DFT results

Compound & Symmetry & System & Functional & Result \\
\hline
orthorhombic ZrVSi2 (zirconium vanadium silicide) & #26 & on the lattice of ZrTiSi2 & PBE & average nearest-neighbor distance 2.544 Å; average V-site bond length (7 nearest neighbors) 2.713 Å \\
trigonal InGa3Se4 (indium gallium selenide) & #156 & - & PBE+D3 & hole eff. mass (directional harmonic avg.) 0.173 m_0 \\